Computed values

Ba2GeSi, (010) film, about 8 Å thick (on the ordered crystal's own axes) by DFT (r2SCAN) => mean density of states in a window of roughly ±0.2 eV centred on EF 0.756 states/eV per atom
V2AlC MAX phase (P63/mmc), (10-10) surface, 5.0 Å film by DFT (r2SCAN) (remark: doubtful) => mean density of states in a window of roughly ±0.2 eV centred on EF 0.562 states/eV per atom
TiVSi2 (Cmmm), (010) surface, 6.3 Å film by DFT (PBE) => mean density of states in a window of roughly ±0.2 eV centred on EF 0.951 states/eV per atom
Cs2Rb (Fmmm) by DFT (PBE) (remark: doubtful) => mean density of states in a window of roughly ±0.2 eV centred on EF 1.074 states/eV per atom
Ta2CS (R-3m), (11-20) surface, 4.9 Å film by DFT (r2SCAN) => mean density of states in a window of roughly ±0.2 eV centred on EF 0.511 states/eV per atom
MnP-type WP (Pnma), (1 0 0) surface, 8.5 Å film by vdW-DF-C09 => mean density of states in a window of roughly ±0.2 eV centred on EF 0.537 states/eV per atom
Janus PtSSe (P3m1) by MS2 (remark: doubtful) => mean density of states in a window of roughly ±0.2 eV centred on EF 0.100 states/eV per atom
NbSSe (P-3m1), atomically thin sheet, 2 layers by DFT-LDA => mean density of states in a window of roughly ±0.2 eV centred on EF 0.873 states/eV per atom